Simulation summary

* amorphous InGaZnO4 quenched at 270 K/ps, O atom (bonded to 1 In, 1 Ga and 2 Zn; 3.14 Å from the defect) at an O vacancy holding two H (charge +2; as one H on metal and a hydroxyl; the missing O was bonded to 1 In, 1 Ga and 2 Zn; nearest metals Ga at 1.8 Å, Zn at 2.1 Å, In at 2.3 Å, Zn at 2.5 Å and Zn at 3.3 Å): r2SCAN meta-GGA (remark: such values missed their lab check; a learned potential made the glass) ¹⁷O quadrupolar coupling constant C_Q 2.05 MHz, asymmetry parameter η of the electric field gradient tensor 0.89